Simulation summary

wz-GaN with a cation-site Gd concentration of 8.33%, (0001) film under -3% biaxial strain, one quasirandom Ga44Gd4N48 supercell, lowest of the unconstrained polarization-reversal paths found, 48 f.u. reversed by r2SCAN+rVV10 (remark: 4f levels left out) → V/N_cation at the transition state 23.28 Å^3, c/a (TS) 1.740, calculated energy band gap (at the transition state) 2.3 eV
Pca2₁ Hf0.5Zr0.5O2, (001) thin film under 0% biaxial strain, one quasirandom Hf16Zr16O64 supercell by r2SCAN+rVV10 → average volume per cation 33.49 Å^3, mean polar shift of the anions from ideal fluorite positions 0.287 angstrom, average in-plane stress (positive = tensile, negative = compressive) 0.0 GPa
antipolar o-Hf0.5Zr0.5O2 (Pbca) with Ge substituted at 6.25% of the cation sites, polar-phase (111) in-plane lattice, ε∥ = -1%, this phase in its lowest-energy epitaxial orientation, single quasirandom Hf15Zr15Ge2O64 supercell by r2SCAN+rVV10 → average volume per cation 32.80 Å^3, average in-plane stress (positive = tensile, negative = compressive) -1.1 GPa
antipolar orthorhombic (Pbca) ZrO2 with Ba on 9.38% of the cation sites and compensating vacancies on 4.69% of the O sites, stress-free, one quasi-random Zr29Ba3O61 cell by r2SCAN+rVV10 → average volume per cation 34.88 Å^3